DFT results

1. (314̄1) twin boundary in hcp hafnium: RPBE (remark: the same calculation in r2SCAN missed its lab check) grain-boundary energy, γGB 0.765 J/m^2